Crystal	Space group	Case	Method	Remark	Result
Mg₄RbSb₃	R3̄m, #166	Bi_Mg (4-fold site), 1 in 16	DFT (PBEsol)	doubtful: the moment doesn't fit the electron count, so bands are partly filled on this k-mesh	net spin moment of the cell 0.525 μB; largest spin moment on one atom 0.100 μB
Sc2TaNbO8	C2	N substituting for O (site 4 of 4), 1 in 32	r²SCAN+D3(BJ)-ATM	-	net spin moment of the cell 1 μB; largest spin moment on one atom 0.642 μB
CsS₂Sc	R3̄m, #166	Ti_Sc, 1 in 7	PBEsol+SOC	-	net spin moment of the cell 0.999 μB; largest spin moment on one atom 0.673 μB; largest orbital moment on one atom, in size 0.005 μB
Cl₆CrNaRb₂	Fm3̄m, #225	Zn_Cr, 1 in 4	DFT (PBEsol)	-	net spin moment of the cell 8 μB; largest spin moment on one atom 2.575 μB
CaMg₂S₃	P3̄m1, #164	V_Ca×, 24-atom cell	DFT-LDA	doubtful: the moment doesn't fit the electron count, so bands are partly filled on this k-mesh	net spin moment of the cell 1.711 μB; largest spin moment on one atom 0.224 μB
CaIrO3-type GeMnO₃	-	Ge_Mn×, 30-atom cell	LDA+U	not the ground state	net spin moment of the cell 25 μB; largest spin moment on one atom 4.663 μB
GeMg₂N₄Si	Pmn2₁, #31	Bi_Si, 1 in 4	DFT-LDA	-	net spin moment of the cell 0.969 μB; largest spin moment on one atom 0.276 μB
MAX-phase CGaTi₂	-	Fe_Ga, 1 in 8	HISS	doubtful	net spin moment of the cell 1.654 μB
BiCs₄Cu₂Sb	Amm2, #38	Zn_Cu, 25% Zn	DFT (PBEsol)	doubtful: the moment doesn't fit the electron count, so bands are partly filled on this k-mesh	net spin moment of the cell 0.853 μB; largest spin moment on one atom 0.071 μB
CeRh₂Si₂	I4/mmm, #139	Ir_Rh, 1 in 10	DFT (PBEsol)	-	net spin moment of the cell 1.909 μB; largest spin moment on one atom 0.337 μB; density of states within about 0.4 eV of the Fermi level 1.667 states/eV per atom; spin polarisation near the Fermi level 26.18 %
Ag2In2SeTe3	C2	Bi substituting for Te (site 1 of 2), 1 in 12	r²SCANh	-	net spin moment of the cell 1 μB; largest spin moment on one atom 0.329 μB
CrO₅PZn	P1̄, #2	Au_Zn, 1 in 4	r²SCAN+rVV10	-	net spin moment of the cell 1 μB; largest spin moment on one atom 2.451 μB
Ba₂FeLaO₆	Fm3̄m, #225	V_O×, 30-atom cell	r²SCAN+rVV10	not the ground state	net spin moment of the cell 9 μB; largest spin moment on one atom 3.112 μB
AlFe₂Zn	P4/mmm, #123	V_Zn×, 32-atom cell	r2SCAN meta-GGA	doubtful	net spin moment of the cell 38.36 μB
Al₄In₂P₅Sb	P3m1, #156	Cuᵢ×, 36-atom cell	r2SCAN meta-GGA	doubtful	net spin moment of the cell 1 μB
BrClO₂Tl₂	Pmm2, #25	Se_Br, 1 in 4	r²SCAN+D3(BJ)	-	net spin moment of the cell 1 μB; largest spin moment on one atom 0.714 μB
WMoSSe3	Pmm2	P substituting for S, 1 in 8	r2SCAN meta-GGA	doubtful	net spin moment of the cell 0.247 μB; largest spin moment on one atom 0.047 μB
bismoclite (BiClO)	-	V_Cl×, 24-atom cell	rev-vdW-DF2	doubtful: the moment doesn't fit the electron count, so bands are partly filled on this k-mesh	net spin moment of the cell 0.835 μB; largest spin moment on one atom 0.048 μB
Ba2LaTaO6	C2/m	Mn substituting for Ta, 1 in 4	DFT (PBEsol)	-	net spin moment of the cell 2 μB; largest spin moment on one atom 1.816 μB
MgS₇Zn₆	R3m, #160	As_S (site 7 of 7), 1 in 21	PBEsol+U	-	net spin moment of the cell 1 μB; largest spin moment on one atom 0.308 μB
Ca₂GeO₄	Fddd, #70	B_Ge, 1 in 4	r²SCAN+D3(BJ)	-	net spin moment of the cell 1 μB; largest spin moment on one atom 0.193 μB
Ba3Tb2O5Cl2	I4/mmm	Lu substituting for Tb, 1 in 4	r2SCAN meta-GGA	-	net spin moment of the cell 18 μB; largest spin moment on one atom 5.837 μB
tetragonal O₃PbTi	-	Ga_Pb, 16.7% Ga	r2SCAN meta-GGA	-	net spin moment of the cell 0.999 μB
RhRu₃	P6̄m2, #187	Co_Rh (site 2 of 2), 11.1% Co	r²SCAN+rVV10	doubtful	net spin moment of the cell 1.428 μB
tetragonal InTe	-	vanadium-on-In substitution (4-fold site), 1 in 16	HISS	-	net spin moment of the cell 2 μB
Cu₂GeO₄	C2/c, #15	vanadium-on-Ge substitution, 1 in 4	DFT (PBEsol)	doubtful: it relaxed to a cell whose proportions differ from the given one's by over 8%	net spin moment of the cell 0.001 μB; largest spin moment on one atom 0.497 μB
KO₄S	P1̄, #2	V_K×, 24-atom cell	SCAN+rVV10	-	net spin moment of the cell 1 μB; largest spin moment on one atom 0.385 μB
BrHSZr	-	V_Br× in a sheet, 48-atom cell	r²SCAN+rVV10	-	net spin moment of the cell 1 μB; largest spin moment on one atom 0.080 μB
ilmenite NiO₃Ti	R3̄, #148	Rh_Ti, 1 in 8	r²SCAN+rVV10	not the ground state	net spin moment of the cell 15 μB; largest spin moment on one atom 1.652 μB
AgCu2PS4	Pmn21	Pd substituting for Cu, 1 in 8	r²SCAN+rVV10	-	net spin moment of the cell 1 μB; largest spin moment on one atom 0.434 μB
Al₄Ga₂N₃P₃	P3m1, #156	V_Ga× (3-fold site), 48-atom cell	r²SCAN+D3(BJ)	doubtful: the moment doesn't fit the electron count, so bands are partly filled on this k-mesh	net spin moment of the cell 2 μB; largest spin moment on one atom 0.526 μB
Al₂InN₃	R3, #146	Cd_Al (site 2 of 2), 1 in 8	r²SCAN+D3(BJ)-ATM	doubtful: the moment doesn't fit the electron count, so bands are partly filled on this k-mesh	net spin moment of the cell 0.750 μB; largest spin moment on one atom 0.207 μB